binary-encounter-Bethe (BEB) theory on Hartree-Fock orbitals with an ωB97M-V threshold predicts that gaseous TeO3 (name: tellurium trioxide) (remark: not checked against measurements) has a total ionization cross section at an incident electron energy of 15 eV of 0.243 Å² and a total ionization cross section at an incident electron energy of 20 eV of 1.56 Å².
binary-encounter-Bethe (BEB) theory on G0W0 levels//ωB97X-D3(BJ) predicts that gaseous CoF3 (name: cobalt trifluoride) (remark: not checked against measurements) has a total ionization cross section at an incident electron energy of 15 eV of 0.0342 Å², a total ionization cross section at an incident electron energy of 20 eV of 0.985 Å², a total ionization cross section at an incident electron energy of 30 eV of 2.94 Å², a total ionization cross section at an incident electron energy of 50 eV of 5.10 Å², a total ionization cross section at an incident electron energy of 70 eV of 6.08 Å² and a total ionization cross section at an incident electron energy of 100 eV of 6.63 Å².
binary-encounter-Bethe (BEB) theory on G0W0 levels//ωB97X-D3(BJ) gives gaseous Si(nPr)F3 (name: trifluoro(propyl)silane) (remark: not checked against measurements) a total ionization cross section at an incident electron energy of 15 eV of 0.604 Å², a total ionization cross section at an incident electron energy of 20 eV of 3.05 Å², a total ionization cross section at an incident electron energy of 30 eV of 7.68 Å², a total ionization cross section at an incident electron energy of 50 eV of 12.1 Å², a total ionization cross section at an incident electron energy of 70 eV of 13.5 Å² and a total ionization cross section at an incident electron energy of 100 eV of 13.7 Å².
binary-encounter-Bethe (BEB) theory on G0W0 levels//ωB97X-D3(BJ) gives gaseous PtF4 (name: platinum tetrafluoride) (remark: not checked against measurements) a total ionization cross section at an incident electron energy of 15 eV of 0.185 Å², a total ionization cross section at an incident electron energy of 20 eV of 1.61 Å², a total ionization cross section at an incident electron energy of 30 eV of 4.65 Å², a total ionization cross section at an incident electron energy of 50 eV of 7.83 Å², a total ionization cross section at an incident electron energy of 70 eV of 9.14 Å² and a total ionization cross section at an incident electron energy of 100 eV of 9.75 Å².
binary-encounter-Bethe (BEB) theory on G0W0 levels//ωB97X-D3(BJ) gives gaseous CF3Cl (name: chlorotrifluoromethane) (remark: not checked against measurements) a total ionization cross section at an incident electron energy of 15 eV of 0.259 Å², a total ionization cross section at an incident electron energy of 20 eV of 1.37 Å², a total ionization cross section at an incident electron energy of 30 eV of 3.79 Å², a total ionization cross section at an incident electron energy of 50 eV of 6.44 Å², a total ionization cross section at an incident electron energy of 70 eV of 7.46 Å² and a total ionization cross section at an incident electron energy of 100 eV of 7.83 Å².
binary-encounter-Bethe (BEB) theory on G0W0 levels//ωB97X-D3(BJ) predicts that gaseous BH3(CO) (name: carbonyltrihydridoboron) (remark: not checked against measurements) has a total ionization cross section at an incident electron energy of 15 eV of 0.547 Å², a total ionization cross section at an incident electron energy of 20 eV of 1.78 Å², a total ionization cross section at an incident electron energy of 30 eV of 3.85 Å², a total ionization cross section at an incident electron energy of 50 eV of 5.55 Å², a total ionization cross section at an incident electron energy of 70 eV of 5.97 Å² and a total ionization cross section at an incident electron energy of 100 eV of 5.88 Å².
binary-encounter-Bethe (BEB) theory on G0W0 levels//ωB97X-D3(BJ) predicts that gaseous AlMeF2 (name: difluoro(methyl)aluminium) (remark: not checked against measurements) has a total ionization cross section at an incident electron energy of 15 eV of 0.257 Å², a total ionization cross section at an incident electron energy of 20 eV of 1.77 Å², a total ionization cross section at an incident electron energy of 30 eV of 4.28 Å², a total ionization cross section at an incident electron energy of 50 eV of 6.65 Å², a total ionization cross section at an incident electron energy of 70 eV of 7.44 Å² and a total ionization cross section at an incident electron energy of 100 eV of 7.59 Å².
binary-encounter-Bethe (BEB) theory on G0W0 levels//ωB97X-D3(BJ) gives gaseous ZrF4(CO) (name: carbonyltetrafluorozirconium) (remark: not checked against measurements) a total ionization cross section at an incident electron energy of 15 eV of 0.0249 Å², a total ionization cross section at an incident electron energy of 20 eV of 1.67 Å², a total ionization cross section at an incident electron energy of 30 eV of 5.03 Å², a total ionization cross section at an incident electron energy of 50 eV of 8.69 Å², a total ionization cross section at an incident electron energy of 70 eV of 10.3 Å² and a total ionization cross section at an incident electron energy of 100 eV of 11.1 Å².
binary-encounter-Bethe (BEB) theory on G0W0 levels//ωB97X-D3(BJ) predicts that gaseous FNO (name: nitrosyl fluoride) (remark: not checked against measurements) has a total ionization cross section at an incident electron energy of 15 eV of 0.0797 Å², a total ionization cross section at an incident electron energy of 20 eV of 0.570 Å², a total ionization cross section at an incident electron energy of 30 eV of 1.84 Å², a total ionization cross section at an incident electron energy of 50 eV of 3.27 Å², a total ionization cross section at an incident electron energy of 70 eV of 3.88 Å² and a total ionization cross section at an incident electron energy of 100 eV of 4.16 Å².